Q: What does r²SCAN with HSE06 band edges give for a scandium-on-aluminum substitution (ScAl) in cubic indium aluminum phosphide InAl3P4 (P-43m) (alloy with an ordered atomic arrangement)?
A: The only stable charge is 0.00 e.

Q: What does r²SCAN with HSE06 band edges give for a calcium-on-zinc substitution (CaZn) in cubic magnesium zinc selenide MgZn7Se8 (F-43m) (chemically ordered alloy, 4b site, 4 Se neighbors, mean bond length 2.47 Å)?
A: The only stable charge is 0.00 e.

Task: estimate the HSE06 result for a palladium interstitial defect (Pd_i) in 2H-MoTe2 (P6_3/mmc) (remark: a lower state may be missing; a further charge may be stable; this method missed its lab check).
Answer: only stable charge 0.00 e

Task: estimate the HSE06 result for a calcium-on-zinc substitution (CaZn) in cubic Zn4SeS3 (P-43m) (alloy with an ordered atomic arrangement).
Answer: only stable charge 0.00 e

Task: estimate the HSE06 result for a selenium-on-tellurium substitution (SeTe) in rhombohedral Bi3SbTe6 (R-3m) (ordered compound, not a random alloy, Wyckoff site 3a, 6 × Bi at d_avg = 3.26 Å) (remark: this method missed its lab check).
Answer: only stable charge 0.00 e